amorphous SiO2 of low density, one H2O molecule, at one cell's bottleneck, centred 3.02 Å from the nearest atom of the undisturbed glass, closest contact H to O 2.19 Å, at the transition state
functional: r2SCAN+rVV10
remark: the glass is a bond-switching model; what the saddle joins is unconfirmed; a lower path may be missing; the top is approximate, as no saddle converged
ω_harm of the guest (7th highest mode, fixed host): 100 1/cm
ω_harm of the guest (8th highest mode, fixed host): 70 1/cm

a-SiCN:H with 21 at.% H (modeled as Si46N32C26H28), one NO molecule, at rest in the deepest energy well of a single cell, centered 2.16 Å from the closest atom of the undisturbed matrix, with a closest contact of 2.21 Å between O and H
functional: r2SCAN+rVV10
remark: the glass is a bond-switching model; the search can miss sites where the gas takes an electron or reacts; for the intact gas, which may also react with the glass
highest harmonic vibrational wavenumber of the guest in the rigid glass: 1860 1/cm
harmonic vibrational frequency of the guest's 2nd highest mode with the glass atoms frozen: 210 1/cm
3rd highest harmonic vibrational wavenumber of the guest in the rigid glass: 170 1/cm
ω_harm of the guest (4th highest mode, fixed host): 150 1/cm
ω_harm of the guest (5th highest mode, fixed host): 120 1/cm
ω_harm of the guest (6th highest mode, fixed host): 100 1/cm

methylated silica glass (SiCOH) with equal numbers of methyl groups and Si atoms (simulation cell Si22C22O33H66), one NH3 molecule, at rest in the deepest energy well of a single cell, centered 2.51 Å from the closest atom of the undisturbed matrix, with a closest contact of 2.35 Å between H and O
functional: r2SCAN+rVV10
remark: the glass is a bond-switching model
ω_harm of the guest (7th highest mode, fixed host): 330 1/cm
ω_harm of the guest (8th highest mode, fixed host): 250 1/cm
ω_harm of the guest (9th highest mode, fixed host): 220 1/cm
ω_harm of the guest (10th highest mode, fixed host): 130 1/cm
ω_harm of the guest (11th highest mode, fixed host): 100 1/cm
ω_harm of the guest (12th highest mode, fixed host): 90 1/cm

fluorosilicate glass (SiOF) with 7% F (modelled as Si36F8O68), one Ne atom, at one cell's bottleneck, in a ring of 8 Si and 8 O atoms, centred 1.78 Å from the nearest atom of the undisturbed glass, closest contact Ne to F 2.37 Å, at the transition state
functional: r2SCAN+rVV10
remark: the glass is a bond-switching model; the top is approximate, as no saddle converged
highest harmonic vibrational wavenumber of the guest in the rigid glass: 210 1/cm
harmonic vibrational frequency of the guest's 2nd highest mode with the glass atoms frozen: 170 1/cm

amorphous C96H54 (a-C:H, [H] = 36 at.%), one CO2 molecule, at rest in the deepest energy well of a single cell, centered 2.05 Å from the closest atom of the undisturbed matrix, with a closest contact of 2.27 Å between O and H
functional: r2SCAN+rVV10
remark: the glass is a bond-switching model; for the intact gas, which may also react with the glass
highest harmonic vibrational wavenumber of the guest in the rigid glass: 2400 1/cm
harmonic vibrational frequency of the guest's 2nd highest mode with the glass atoms frozen: 1350 1/cm
3rd highest harmonic vibrational wavenumber of the guest in the rigid glass: 610 1/cm
ω_harm of the guest (4th highest mode, fixed host): 520 1/cm
ω_harm of the guest (5th highest mode, fixed host): 230 1/cm
ω_harm of the guest (6th highest mode, fixed host): 210 1/cm

porous organosilicate glass (SiCOH) with two methyl groups to three Si (modelled as Si27C18O45H54), one CH4 molecule, at one cell's lowest site, centred 2.9 Å from the nearest atom of the undisturbed glass, closest contacts H to H 2.53 Å and H to H 2.56 Å, at rest
functional: r2SCAN+rVV10
remark: the glass is a bond-switching model
highest harmonic vibrational wavenumber of the guest in the rigid glass: 3130 1/cm
harmonic vibrational frequency of the guest's 2nd highest mode with the glass atoms frozen: 3130 1/cm
3rd highest harmonic vibrational wavenumber of the guest in the rigid glass: 3120 1/cm
ω_harm of the guest (4th highest mode, fixed host): 3000 1/cm
ω_harm of the guest (5th highest mode, fixed host): 1550 1/cm
ω_harm of the guest (6th highest mode, fixed host): 1540 1/cm

a-SiO2 with OH:Si = 1:6 (Si36O75H6 cell), one CO2 molecule, most stable site in a single supercell, center 3.02 Å from the nearest unperturbed host atom, shortest guest–host distance d(O–O) = 2.83 Å, static
functional: r2SCAN+rVV10
remark: the glass is a bond-switching model
highest harmonic vibrational wavenumber of the guest in the rigid glass: 2410 1/cm
harmonic vibrational frequency of the guest's 2nd highest mode with the glass atoms frozen: 1360 1/cm
3rd highest harmonic vibrational wavenumber of the guest in the rigid glass: 640 1/cm
ω_harm of the guest (4th highest mode, fixed host): 630 1/cm
ω_harm of the guest (5th highest mode, fixed host): 140 1/cm
ω_harm of the guest (6th highest mode, fixed host): 120 1/cm

organosilicate glass (SiCOH) with one methyl group to three Si (modelled as Si30C10O55H30), one H2O molecule, at one cell's bottleneck, in a ring of 13 Si and 13 O atoms, centred 1.35 Å from the nearest atom of the undisturbed glass, closest contact H to O 1.80 Å, at the transition state
functional: r2SCAN+rVV10
remark: the glass is a bond-switching model; one of the path's saddles is unconfirmed, so the barrier may be too low; a lower path may be missing
ω_harm of the guest (7th highest mode, fixed host): 230 1/cm
ω_harm of the guest (8th highest mode, fixed host): 150 1/cm

non-crystalline Si2N2O, one H2O molecule, at rest in the deepest energy well of a single cell, centered 2.05 Å from the closest atom of the undisturbed matrix, with a closest contact of 1.91 Å between O and Si
functional: r2SCAN+rVV10
remark: a learned potential made the glass; for the intact gas, which may also react with the glass
highest harmonic vibrational wavenumber of the guest in the rigid glass: 3650 1/cm
harmonic vibrational frequency of the guest's 2nd highest mode with the glass atoms frozen: 3500 1/cm
3rd highest harmonic vibrational wavenumber of the guest in the rigid glass: 1540 1/cm
ω_harm of the guest (4th highest mode, fixed host): 830 1/cm
ω_harm of the guest (5th highest mode, fixed host): 630 1/cm
ω_harm of the guest (6th highest mode, fixed host): 470 1/cm

amorphous SiBCN with 8% H (modelled as Si28B24N54C8H10), one CH4 molecule, at one cell's bottleneck, in a ring of 7 Si, 2 B and 9 N atoms, centred 1.58 Å from the nearest atom of the undisturbed glass, closest contact H to H 1.57 Å, at the transition state
functional: r2SCAN+rVV10
remark: the glass is a bond-switching model; for the intact gas, which may also react with the glass
ω_harm of the guest (7th highest mode, fixed host): 1350 1/cm
ω_harm of the guest (8th highest mode, fixed host): 1320 1/cm
ω_harm of the guest (9th highest mode, fixed host): 1290 1/cm
ω_harm of the guest (10th highest mode, fixed host): 570 1/cm
ω_harm of the guest (11th highest mode, fixed host): 430 1/cm
ω_harm of the guest (12th highest mode, fixed host): 350 1/cm

non-crystalline ZrO2, one H2 molecule, at the TS, bottleneck of one cell, ring = 4 Zr + 4 O, d(bottleneck center–nearest atom) = 1.66 Å in the unperturbed host, guest–host d_min = 1.57 Å for H···O
functional: r2SCAN+rVV10
remark: a learned potential made the glass; for the intact gas, which may also react with the glass
highest harmonic vibrational wavenumber of the guest in the rigid glass: 3870 1/cm
harmonic vibrational frequency of the guest's 2nd highest mode with the glass atoms frozen: 1410 1/cm
3rd highest harmonic vibrational wavenumber of the guest in the rigid glass: 980 1/cm
ω_harm of the guest (4th highest mode, fixed host): 860 1/cm
ω_harm of the guest (5th highest mode, fixed host): 510 1/cm

hydrogenated amorphous silicon carbide (SiC:H) with 42% H (modelled as Si40C44H60), one CO2 molecule, at one cell's lowest site, centred 1.94 Å from the nearest atom of the undisturbed glass, closest contact C to H 2.09 Å, at rest
functional: r2SCAN+rVV10
remark: the glass is a bond-switching model; for the intact gas, which may also react with the glass
ω_harm of the guest (7th highest mode, fixed host): 170 1/cm
ω_harm of the guest (8th highest mode, fixed host): 140 1/cm
ω_harm of the guest (9th highest mode, fixed host): 90 1/cm